r²SCAN gives Pt10SnPb (Pmma) (2 + 2 superlattice) an average distance from Pb to its 12 nearest neighbors of 2.875 Å.